Simulation summary

PBEsol gives hexagonal TiCu (P6̄m2) a density of states within about 0.2 eV of the Fermi energy of 1.091 states/eV per atom and an average Fermi velocity of 2.906 10⁵ m/s. r²SCAN predicts that Ag3Zn3Pb2 (Pmm2) has a density of states within about 0.2 eV of the Fermi energy of 0.312 states/eV per atom.